crystal	symmetry	case	functional	result	observed
alpha-quartz silica	#154	under uniaxial strain of +1% in the [0001] direction	WC	energy relative to the unstrained cell 0.253 meV/atom; uniaxial stress, positive in tension 0.897 GPa	-
ordered AlP0.5As0.5	#8	-	GFN1-xTB (tight binding)	shear modulus (Hill average) 33.29 GPa; Young's modulus (Hill average) 85.97 GPa	-
Sn5MgO6	P4mm	+0.75% biaxial strain in the (001) plane	r2SCAN+D3(BJ)	volume 17.4 Å³/atom	-
Gd3WC7	#63	-	PBE+U	largest spin moment on one atom 6.990 μB	-
CaZnPt2F12	#2	-	PET-MAD-S 1.6 (machine-learned potential)	shear modulus (Hill average) 20.41 GPa; Young's modulus (Hill average) 50.23 GPa; Poisson's ratio (Hill average) 0.231; longitudinal speed of sound in a polycrystal 3.210 km/s; transverse speed of sound in a polycrystal 1.899 km/s; elastic Debye temperature 264.5 K	-
ordered Ga0.5Al0.5P	#26	shear strain of +1.12% between the [010] and [001] directions	PBE+SOC	mean electron effective mass 0.32 m_e	-
Cs4WSO6	#143	-	PET-MAD-S 1.6 (machine-learned potential)	elastic constant C11 24.69 GPa; elastic constant C12 31.67 GPa; elastic constant C13 15.55 GPa; elastic constant C33 25.79 GPa; elastic constant C44 -6.92 GPa	-
iron	#139	-	PBE	density of states within about 0.4 eV of the Fermi level 1.283 states/eV per atom; largest spin moment on one atom 1.588 μB	Fe (fcc, Fm-3m): ordered moment 0.7 μB (for Fe, metastable fcc phase)
wurtzite GaP	P63mc	-	SevenNet-0+D3(BJ) (machine-learned potential)	lowest optical phonon at the zone centre (negative if imaginary) 78.80 cm⁻¹	-
InGaNAs	#160	+2% axial strain along [0001] at fixed cross-section	PBE	density of states within about 0.2 eV of the Fermi level 0.122 states/eV per atom; energy relative to the unstrained cell 3.705 meV/atom; uniaxial stress, positive in tension 3.002 GPa	-
InGaAl2Sb4	#6	-	PET-OMAD-S (machine-learned potential)	shear modulus (Hill average) 26.53 GPa; Young's modulus (Hill average) 67.44 GPa; Poisson's ratio (Hill average) 0.271; Vickers hardness (empirical estimate) 4.005 GPa; longitudinal speed of sound in a polycrystal 4.120 km/s; transverse speed of sound in a polycrystal 2.308 km/s	-
Rb2BiPb3	#166	-	revPBE	volume 40.3 Å³/atom	-